Computed values

DD-r2SCANH predicts that MgZnSe$_{2}$ (Pmma) has a calculated E$_{g}$ of 3.15 eV.

r2SCAN meta-GGA predicts that BaYbB$_{2}$O$_{6}$ (R$\bar{3}$) has an elastic tensor component C$_{44}$ of 26.30 GPa, a Poisson's ratio (Voigt–Reuss–Hill average) of 0.340, a v$_{L}$ (polycrystal) of 4.771 km/s, a v$_{t}$ (polycrystal) of 2.350 km/s and a Debye characteristic temperature from elastic data of 326.4 K.

PBE0 predicts that Sc$_{2}$InGaN$_{4}$ (Amm2) (uniaxial [100] strain of -1.2%) has a calculated E$_{g}$ of 3.25 eV.

M05-2X predicts that RaSr2Se3 (P-3m1) has a calculated E$_{g}$ of 5.18 eV.